Simulation summary

OH-containing amorphous SiO$_{2}$ (OH/Si molar ratio 1/6, cell composition Si$_{36}$O$_{75}$H$_{6}$), reaction Si-O + CH3OH → Si-OCH3 + H-O of one molecule with one Si-O bond, for one 1.61 Å Si–O bond selected for low product energy, attacked Si coordinated by 4 O, leaving O by 2 Si, Si–O–Si angle 141° | rev-vdW-DF2 on r2SCAN+rVV10 geometries (remark: not checked against measurements; the glass is a bond-switching model) | relative energy ΔE of the reactant complex (free gas + empty glass = 0): -0.28 eV
regular Si-N bond near the interface of Si$_{4}$O$_{5}$N$_{2}$ on Si(001), 0.9 Å into the Si from interface 1, total charge 0, reaction: Si-N + H2 → Si-H + H-N | HSE06 (remark: one path at one site in one model; not checked against measurements) | energy of the initial state with respect to the neutral site plus free H$_{2}$: 1.62 eV | saddle-point energy relative to the neutral site and H$_{2}$ at infinite separation: 3.05 eV | energy of the reaction-path end point relative to the neutral site and H$_{2}$ at infinite separation: 0.84 eV
dysprosium sesquioxide [Ia$\bar{3}$], vanadium dopant on a Dy site, Wyckoff position 24d, coordinated by 6 O at an average distance of 2.28 Å | HSE06 | nearest-neighbour distance d$_{NN}$ of V (neighbour: O), charge -1: 2.20 Å | off-center distance of the V dopant, charge state -1: 0.05 Å
non-crystalline HfO$_{2}$ layer over a non-crystalline InGaZn$_{4}$O$_{7}$ underlayer, In atom (bonded to 1 H at 1.80 Å and 4 O at 2.11 to 2.17 Å; bonded to the added H; 1.8 Å into the amorphous InGaZn4O7 from the interface) at an O vacancy with added 2 H (charge +2; 1.4 Å into the amorphous InGaZn4O7 from the interface) in a stack | PBEsol ΔSCF on HSE06 geometries (remark: atoms' shifts narrowly missed their lab check; one small model of the interface; includes a wider rearrangement of the stack; atoms move off their sites) | change in the same atom's In 3d binding energy on introducing the defect: 0.01 eV | In 3d chemical shift due to initial-state effects, relative to the same atom in the defect-free system: 0.15 eV | final-state relaxation contribution to the In 3d BE shift vs. the same atom with no defect: -0.14 eV
a-InZnO (In:Zn = 2:1), O atom (of a hydroxyl; neighbours In at 2.17 Å (which has 6 O), In at 2.23 Å (6 O); H at 0.986 Å; 0.99 Å from the defect) at interstitial H (charge -1; as a hydroxyl; nearest metals Zn at 2.5 Å, In at 2.6 Å, In at 2.6 Å, Zn at 2.7 Å and In at 2.9 Å) | LAK on r2SCAN geometries (remark: such values missed their lab check; a learned potential made the glass; it may ionize in a larger cell; metals trap two of the electrons, and in HSE06 such forms are almost never as stable as charge +1; includes a lasting rearrangement of the glass) | electric quadrupole coupling constant C_Q of the O-17 nucleus: -5.35 MHz | quadrupolar asymmetry parameter η$_{Q}$: 0.56
hexagonal wurtzite Al$_{0.67}$Sc$_{0.33}$N(0001) slab between the Ti-terminated (111) surfaces of two TiN electrodes shorted together, 8 cation planes thick, ordered alloy with zigzag chains of the rarer cation, rock-salt TiN strained to fit the film, abrupt single-domain model, polarized from bottom to top, with one added N atom in the top electrode, one per 55 Å², neutral cell | RPBE on r2SCAN+rVV10 geometries (remark: not checked against measurements; the electrode is strained by up to 5.6%) | formation energy of the inserted nitrogen atom relative to N$_{2}$ at 0 K, uncorrected: 5.34 eV
hafnium zirconate [Pc], Mg$_{\mathrm{Hf}}$–Y$_{\mathrm{Hf}}$ complex, polar orthorhombic phase, Hf and Zr in alternate (001) planes, charge 0, spin 1/2, about C1 symmetry, nucleus: Zr with 7 O at 2.06 to 2.27 Å, 2.1 Å from the atom with the most spin | DD-PBE0 on HSE06 geometries (remark: a lower, rearranged state exists) | ⁹¹Zr quadrupole coupling constant C$_{Q}$: -43.5 MHz | local spin population from Voronoi analysis: -0.007 electrons
beta-Ga2O3 [C2/m], Li on Ga's site next to Ti on Ga's site, charge +1, spin 1, on the Ga site with 4 O at a mean 1.84 Å and the Ga site with 6 O at a mean 2.00 Å, about C1 symmetry, nucleus: O with 2 Ga at 1.89 to 2.01 Å and 1 Li at 1.95 Å, 3.06 Å from the atom with the most spin | HSE06 | ¹⁷O isotropic hyperfine coupling constant: -31.3 MHz | anisotropic ¹⁷O hyperfine coupling constant b (A∥ = a + 2b): -61.3 MHz | ¹⁷O C$_{Q}$: -11.9 MHz | electric field gradient asymmetry parameter: 0.53 | local spin population from Voronoi analysis: 0.800 electrons | local s-channel spin population (PAW-sphere projection): 0.013 electrons